We ran r²SCAN+U on monoclinic Li2CoSnO4 (No. 13) and found that its net magnetization is 0.00 Bohr magnetons per atom.

When Hf4CuBe2 (Cmmm) is calculated with r2SCAN, the mass per unit volume is 11.40 g/cm³, the signed distance to the hull of all other phases (positive above) is 167 meV/atom, the energy of cohesion is 5.26 eV per atom and the total DOS at the Fermi energy is 0.84 per eV per atom.

When tetragonal Tl2MoCl6 (No. 139) is calculated with r²SCAN+U+rVV10, the formation energy is -1.20 eV per atom.

When monoclinic Na3CrF6 (No. 14) is calculated with r²SCAN+U, the mass per unit volume is 3.22 g/cm³ and the signed distance to the hull of all other phases (positive above) is -40 meV/atom.

In experiments on PdHg (potarite, P4/mmm), the density is 15.09 g/cm³ (calculated from cell, X-ray). When orthorhombic PdHg (No. 74) is calculated with r2SCAN, the mass per unit volume is 14.52 g/cm³, the signed distance to the hull of all other phases (positive above) is 23 meV/atom, the energy of cohesion is 2.48 eV per atom and the total DOS at the Fermi energy is 0.27 per eV per atom.

We ran r²SCAN+U on MnFeO3 (R3) and found that its largest local moment is 4.06 μB, its volume magnetization μ0M is 0.23 T and its energy gain of the FM state over the most stable alternative spin configuration is -115 meV per magnetic atom.

We ran r2SCAN on rhombohedral KTcF6 (No. 166) (remark: the magnetic order is undecided) and found that its largest local moment is 1.08 μB.

When monoclinic GaCH3Cl2 (No. 12) is calculated with r²SCAN+D4, the volume is 16.6 Å³/atom.

We ran r²SCAN+U fit to orders, mean field on triclinic LiCr2F6 (No. 1) and found that its TC^MFA (total-energy mapping) is 65 K.

We ran r²SCAN+U on V2O3F (C2/m) and found that its formation energy is -2.67 eV per atom.

We ran r2SCAN on rhombohedral Li3Fe5O12 (No. 146) (remark: the magnetic order is undecided) and found that its energy gain of the FM state over the most stable alternative spin configuration is -43 meV per magnetic atom.

We ran r2SCAN on Lu4Ir7Si6 (Im-3m) and found that its net magnetization is 0.00 Bohr magnetons per atom.

When monoclinic Li2Co3O6 (No. 12) is calculated with r²SCAN+U, the formation energy is -1.48 eV per atom.

We ran r2SCAN on rhombohedral CaH(BH4) (No. 146) and found that its volume is 9.2 Å³/atom.

When rhombohedral Ba2Rh9Cd2In6 (No. 166) is calculated with r2SCAN, the formation energy is -0.41 eV per atom.

We ran r2SCAN on trigonal La3SmO6 (No. 156) (remark: 4f levels left out) and found that its calculated Eg is 4.28 eV.